compound  symmetry  method  remark  highest optical phonon frequency at Γ [cm^-1]
Si₃CGe₂  I-4m2  GFN1-xTB (tight binding)  without LO-TO splitting  458